Calculated properties

[r²SCAN] La2Sr2O2S3 [C2/m]: avg. 1NN shell distance (La site) = 2.171 Å
[PBEsol] La10PN [P2/m]: avg. 1NN shell distance (La site) = 3.592 Å